Simulation summary

ordered WAl₀.₂₅In₀.₇₅O₄ (space group P1̄, #2) | EV93 | density of states within about 0.4 eV of the Fermi energy: 0.421 states/eV per atom
Sc4As3Te (space group Cmmm), Mo substituting for Sc (next to 5 As and 1 Te), 1 in 16 | HISS | density of states within about 0.4 eV of the Fermi energy: 0.224 states/eV per atom
Hf4TiS4Se6 (space group P3m1), neutral Hf vacancy (site 3 of 4), 45-atom cell, from the pure elements | mBEEF (remark: doubtful: it includes the strain energy of another functional's geometry) | formation enthalpy: 7.27 eV
CuAu-ordered CuInS₂ (space group P4̄m2, #115) | r2SCAN | median of the optical transition energies: 4.658 eV
AsBiSe (space group Pnma, #62), Sn dopant on an As site, 1-in-8 replacement | PBEsol | substitutional energy: 0.18 eV
ordered Bi₃CuSi₀.₅Ge₀.₅Se₇ (space group P3, #143) | r2SCAN | energy of mixing ΔE_mix (reference states: Bi₃CuSiSe₇ and Bi₃CuGeSe₇, both in space group P63): 0.214 meV/atom
VNbO4 (space group Pmma) | r2SCAN+SOC | magnetic moment per atom: 0.33 Bohr magnetons per atom
CaLaN₄ (space group C2, #5), neutral interstitial N, 24-atom supercell, referenced to the pure elements | HSE06 (remark: doubtful: it includes the strain energy of another functional's geometry) | formation enthalpy: 1.68 eV